First-principles data

Experiment gives BaLi2SnSe4 (I-42m) a band gap of 2.18 eV (tetragonal). PBE0@PBE gives barium lithium tin selenide (BaLi₂SnSe₄) (I4̄2m, no. 121) a theoretical band gap of 3.18 eV.